Computed values

PBE+D3(BJ)+SOC run on PbSnBi2 (space group R3m, no. 160) finished: computed VBM–CBM gap = 0.0 eV
Buckingham (force field) run on anatase (titanium dioxide), -2% isotropic strain within the (100) plane finished: energy difference ΔE with respect to the unstrained lattice = 12.07 meV per atom, average in-plane stress (tensile positive) = -8.977 GPa
LDA (VWN) run on cubic lanthanum trihydride, under uniaxial strain of +1% in the [110] direction, other dimensions fixed (remark: doubtful) finished: density of states N(E) averaged over approximately EF ± 0.2 eV = 0.036 states/eV per atom
optB88-vdW run on Sb2SSeTe (space group R3m, no. 160) finished: formation enthalpy = -0.3 eV atom⁻¹